First-principles data

Formula; Case; Theory; Remark; Result
the aqueous equilibrium [Sn(H3SiO4)(OH)3(H2O)2] + H4SiO4 ⇌ [Sn(H3SiO4)2(OH)2(H2O)2] + H2O; ligand, in any protonation state: silicate; PBE0-D3(BJ)/SMD//B3LYP-D4 with 12 explicit outer waters; not checked against measurements, and ωB97M-V/SMD's mean absolute error on binding constants is 2.5 log units; log10 of the equilibrium constant at 25 °C 2.4
aqueous-phase conversion of [Sb(OH)₆]⁻ to [Sb(C₂H₃O₂)(OH)₅]⁻ by C₂H₄O₂ with release of H₂O; ligand, in any protonation state: acetate; PBE0-D3(BJ)/SMD//B3LYP-D4 with 12 explicit outer waters; not checked against measurements, and ωB97M-V/SMD's mean absolute error on binding constants is 2.5 log units; log10 of the equilibrium constant at 25 °C 1.8
the aqueous equilibrium [Hf(OH)6]²⁻ + C7H6O3 ⇌ [Hf(C7H4O3)(OH)4]²⁻ + 2 H2O; ligand, in any protonation state: salicylate; PBE0-D3(BJ)/SMD//B3LYP-D4 with no outer waters; not checked against measurements, and ωB97M-V/SMD's mean absolute error on binding constants is 9.3 log units; log10 of the equilibrium constant at 25 °C 15.8
aqueous equilibrium [HfF3(OH)(H2O)2] + HF + H2O ⇌ [HfF4(H2O)4]; -; PBE0-D3(BJ)/SMD//B3LYP-D4 with no outer waters; not checked against measurements, and ωB97M-V/SMD's mean absolute error on binding constants is 9.3 log units; log10 of the equilibrium constant at 25 °C 3.1
the aqueous equilibrium [Hf(OH)4(H2O)2] + C7H5NO4 ⇌ [Hf(C7H3NO4)(OH)2(H2O)2] + 2 H2O; ligand, in any protonation state: dipicolinate; PBE0-D3(BJ)/SMD//B3LYP-D4 with 12 explicit outer waters; not checked against measurements, and ωB97M-V/SMD's mean absolute error on binding constants is 2.5 log units; log10 of the equilibrium constant at 25 °C 20.2
aqueous complexation reaction [Zr(OH)₂(H₂O)₆]2+ + C₆H₆O = [Zr(C₆H₅O)(OH)(H₂O)₆]2+ + H₂O; ligand, in any protonation state: phenolate; ωB97M-V/SMD//B3LYP-D4 with 12 explicit outer waters; not checked against measurements, and ωB97M-V/SMD's mean absolute error on binding constants is 2.5 log units; "log10 of the equilibrium constant at 25 °C 1.0; standard Gibbs energy of reaction at 25 °C -5.6 kJ/mol"
the aqueous equilibrium [Zr(OH)4(H2O)2] + C4H6O5 ⇌ [Zr(C4H4O5)(OH)2(H2O)2] + 2 H2O; ligand, in any protonation state: L-malate; ωB97M-V/SMD//B3LYP-D4 with 12 explicit outer waters; not checked against measurements, and ωB97M-V/SMD's mean absolute error on binding constants is 2.5 log units; "log10 of the equilibrium constant at 25 °C 7.9; standard Gibbs energy of reaction at 25 °C -45.0 kJ/mol"
RuO(OH)₄ + C₄H₆O₆ = RuO₂(C₄H₄O₆)(H₂O) + 2 H₂O (aqueous); ligand, in any protonation state: L-tartrate; ωB97M-V/C-PCM//B3LYP-D4 with no outer waters; not checked against measurements, and ωB97M-V/SMD's mean absolute error on binding constants is 9.3 log units; log10 of the equilibrium constant at 25 °C -2.0
NbO(OH)₃(H₂O)₂ + C₁₀H₁₆N₂O₈ = NbO(C₁₀H₁₃N₂O₈)(H₂O) + 4 H₂O (aqueous); ligand, in any protonation state: ethylenediaminetetraacetate; PBE0-D3(BJ)/SMD//B3LYP-D4 with no outer waters; not checked against measurements, and ωB97M-V/SMD's mean absolute error on binding constants is 9.3 log units; log10 of the equilibrium constant at 25 °C 15.5
formation of [Sb(C₂H₄NO₂)₂(OH)(H₂O)] and H₂O from [Sb(C₂H₄NO₂)(OH)₂(H₂O)] and C₂H₅NO₂ in aqueous solution; ligand, in any protonation state: glycinate; PBE0-D3(BJ)/SMD//B3LYP-D4 with 12 explicit outer waters; "not checked against measurements, and ωB97M-V/SMD's mean absolute error on binding constants is 2.5 log units; a species may have a lower form"; log10 of the equilibrium constant at 25 °C 1.8
the aqueous equilibrium [Zr(OH)2(H2O)6]²⁺ + C10H16N2O8 ⇌ [Zr(C10H14N2O8)(H2O)2]²⁺ + 6 H2O; ligand, in any protonation state: ethylenediaminetetraacetate; ωB97M-V/SMD//B3LYP-D4 with 12 explicit outer waters; "not checked against measurements, and ωB97M-V/SMD's mean absolute error on binding constants is 2.5 log units; a species often fell apart among outer waters"; "log10 of the equilibrium constant at 25 °C 14.4; standard Gibbs energy of reaction at 25 °C -82.0 kJ/mol"
reaction [B(C₂H₄NO₂)(OH)₂] + C₂H₅NO₂ ⇌ [B(C₂H₄NO₂)(C₂H₅NO₂)(OH)₂] in aqueous solution; ligand, in any protonation state: glycinate; ωB97M-V/SMD//B3LYP-D4 with 12 explicit outer waters; not checked against measurements, and ωB97M-V/SMD's mean absolute error on binding constants is 2.5 log units; "log10 of the equilibrium constant at 25 °C -1.8; standard Gibbs energy of reaction at 25 °C 10.1 kJ/mol"